Computed values

| formula | space group | system | functional | remark | result |
|---|---|---|---|---|---|
| In$_2$FeS$_4$ | I-42m, #121 | $\mathrm{S_{i}}$[0] center, periodic cell with 35 atoms | optB88-vdW | - | total spin magnetic moment of the cell 20 μB; highest spin magnetic moment among all atomic sites 3.308 μB |
| NiSO$_4$ | Cmcm, #63 | $\mathrm{Ni_{i}}$[0] center, periodic cell with 36 atoms | HSE06 | not the ground state | total spin magnetic moment of the cell 12 μB |
| chalcopyrite GaCuSe$_2$ | - | $\mathrm{W_{Ga}}$ center, sublattice concentration 1/8 | PBEsol | - | total spin magnetic moment of the cell 1.074 μB; highest spin magnetic moment among all atomic sites 0.596 μB |
| GaB$_2$P$_2$Sb | P3m1, #156 | $\mathrm{B_{i}}$[0] center, periodic cell with 24 atoms | r2SCAN | doubtful: the moment doesn't fit the electron count, so bands are partly filled on this k-mesh | total spin magnetic moment of the cell 0.778 μB; highest spin magnetic moment among all atomic sites 0.107 μB |
| R-phase FeBiO$_3$ | - | $\mathrm{In_{Fe}}$ center, sublattice concentration 1/8 | r2SCAN+rVV10 | - | total spin magnetic moment of the cell 5 μB; highest spin magnetic moment among all atomic sites 3.912 μB |
| AlFeNaH$_6$ | P312, #149 | $\mathrm{O_{i}}$[0] center, periodic cell with 72 atoms | mTASK | - | total spin magnetic moment of the cell 2.001 μB |
| Al$_2$PAs | P1, #1 | $\mathrm{Va_{P}}$[0] center (site 3 of 4), periodic cell with 32 atoms | HSE06 | doubtful | total spin magnetic moment of the cell 0.250 μB; highest spin magnetic moment among all atomic sites 0.046 μB |
| VLaO$_4$ | P2$_1$/c, #14 | $\mathrm{Ti_{V}}$ center, sublattice concentration 1/4 | r2SCAN | - | total spin magnetic moment of the cell 1 μB; highest spin magnetic moment among all atomic sites 0.622 μB |
| PtSnO$_4$ | P2/m, #10 | $\mathrm{Va_{Sn}}$[0] center, periodic cell with 24 atoms | DD-RSH-CAM | doubtful | total spin magnetic moment of the cell 4 μB |
| La5Ru3Al2 | I213 | Mn substituting for Ru, 1 in 12 | r2SCAN+rVV10 | doubtful: the moment doesn't fit the electron count, so bands are partly filled on this k-mesh | total spin magnetic moment of the cell 1.217 μB; highest spin magnetic moment among all atomic sites 3.719 μB |
| Cs2U2O7 | C2/m | Ba substituting for Cs, 16.7% Ba | PBEsol | doubtful: the moment doesn't fit the electron count, so bands are partly filled on this k-mesh | total spin magnetic moment of the cell 0.668 μB; highest spin magnetic moment among all atomic sites 0.132 μB |
| Na$_2$SO$_3$ | P-3, #147 | $\mathrm{Va_{Na}}$[0] center (site 3 of 3), periodic cell with 36 atoms | mBEEF | - | total spin magnetic moment of the cell 1 μB; highest spin magnetic moment among all atomic sites 0.218 μB |
| ZnGaInO$_4$ | R3m, #160 | $\mathrm{Cd_{In}}$ center, sublattice concentration 1/4 | PBEsol | - | total spin magnetic moment of the cell 0.992 μB; highest spin magnetic moment among all atomic sites 0.134 μB |
| BeO | F-43m, #216 | $\mathrm{N_{O}}$ center, sublattice concentration 1/27 | r2SCAN | - | total spin magnetic moment of the cell 1 μB; highest spin magnetic moment among all atomic sites 0.485 μB |
| Pb5S2Se3 | C2/m | In substituting for Pb (next to 6 Se), 1 in 15 | BLYP | doubtful | total spin magnetic moment of the cell 0.324 μB; highest spin magnetic moment among all atomic sites 0.080 μB |
| CsAgPbF6 | P312 | Ga substituting for Pb, 16.7% Ga | GAM | doubtful: the moment doesn't fit the electron count, so bands are partly filled on this k-mesh | total spin magnetic moment of the cell 0.897 μB; highest spin magnetic moment among all atomic sites 0.175 μB |
| Hf3Zn3N | Fd-3m | Fe substituting for Zn (6-fold site), 1 in 12 | HSE06 | - | total spin magnetic moment of the cell 1.344 μB; highest spin magnetic moment among all atomic sites 3.083 μB |
| BPSe$_4$ | I-4, #82 | $\mathrm{Se_{B}}$[0] center, periodic cell with 30 atoms | TM | doubtful | total spin magnetic moment of the cell 1 μB; highest spin magnetic moment among all atomic sites 0.224 μB |
| PbC$_2$N$_2$S$_2$ | C2/c, #15 | $\mathrm{Va_{C}}$[0] center, periodic cell with 28 atoms | PBEsol | - | total spin magnetic moment of the cell 2 μB; highest spin magnetic moment among all atomic sites 0.512 μB |
| K3AlO3 | C2/m | neutral Al vacancy, 28-atom cell | PBEsol | - | total spin magnetic moment of the cell 3 μB; highest spin magnetic moment among all atomic sites 0.810 μB |
| AgKF$_6$ | R-3m, #166 | $\mathrm{Hg_{Ag}}$ center, sublattice concentration 1/4 | PBEsol | - | total spin magnetic moment of the cell 1 μB; highest spin magnetic moment among all atomic sites 0.261 μB |
| L10 PtCo | - | $\mathrm{As_{Co}}$ center, sublattice concentration 1/16 | N12 | doubtful | total spin magnetic moment of the cell 32 μB |
| ZrPtIn5 | P4/mmm | Fe substituting for Pt, 1 in 4 | HSE06 | doubtful | total spin magnetic moment of the cell 1.908 μB |
| Al7P6As | Imm2 | neutral P vacancy (site 1 of 3), 28-atom cell | LDA | doubtful | total spin magnetic moment of the cell 0.331 μB; highest spin magnetic moment among all atomic sites 0.070 μB |
| hexagonal LaH3O3 | P63/m | neutral H interstitial, 28-atom cell | WC | - | total spin magnetic moment of the cell 0.999 μB; highest spin magnetic moment among all atomic sites 0.096 μB |
| GaBiO$_2$S | P4mm, #99 | $\mathrm{P_{S}}$ center, sublattice concentration 1/6 | PBEsol | - | total spin magnetic moment of the cell 0.999 μB; highest spin magnetic moment among all atomic sites 0.241 μB |
| In$_7$P$_4$As$_3$ | Cm, #8 | $\mathrm{Va_{In}}$[0] center (site 1 of 7), periodic cell with 42 atoms | AK13 | doubtful: the moment doesn't fit the electron count, so bands are partly filled on this k-mesh | total spin magnetic moment of the cell 1.998 μB; highest spin magnetic moment among all atomic sites 0.238 μB |
| α-cristobalite SiO$_2$ | P4$_1$2$_1$2, #92 | $\mathrm{Nb_{Si}}$ center, Nb doping level: 25% | r2SCAN+D3(BJ) | - | total spin magnetic moment of the cell 1 μB; highest spin magnetic moment among all atomic sites 0.432 μB |
| Al$_2$NiW | Fm-3m, #225 | $\mathrm{Mn_{Ni}}$ center, Mn doping level: 25% | WC | doubtful | total spin magnetic moment of the cell 3.88 μB |
| tiemannite (HgSe) | - | $\mathrm{Ti_{Hg}}$ center, sublattice concentration 1/16 | mBEEF | doubtful: the moment doesn't fit the electron count, so bands are partly filled on this k-mesh | total spin magnetic moment of the cell 1.442 μB; highest spin magnetic moment among all atomic sites 1.209 μB |
| Hf$_3$Al$_2$Sr$_3$O$_{12}$ | R3, #146 | $\mathrm{Hf_{Al}}$[0] center (site 2 of 2), periodic cell with 40 atoms | PBEsol | doubtful | total spin magnetic moment of the cell 0.467 μB; highest spin magnetic moment among all atomic sites 0.044 μB |
| CsP$_2$H$_3$O$_6$ | P-1, #2 | $\mathrm{S_{P}}$ center (site 2 of 2), sublattice concentration 1/4 | r2SCAN | - | total spin magnetic moment of the cell 1 μB; highest spin magnetic moment among all atomic sites 0.161 μB |